DFT results

Within LDA, TiSnPtS6 in R3, no. 146 is found to have a cell volume per atom of 19.5 A^3/atom.
TiCoNiAl in F-43m, no. 216 was studied in EAM (force field), where its cell volume per atom equals 13.9 A^3/atom.
ordered NbZr0.5Ti0.5S2Se2 in C2/m, no. 12 was studied in r2SCAN+D3(BJ)-ATM, where its cell volume per atom equals 21.7 A^3/atom.
Within PET-OMAD-S (machine-learned potential), ordered Ga0.8Al0.2P in I-4, no. 82 is found to have a cell volume per atom of 20.2 A^3/atom.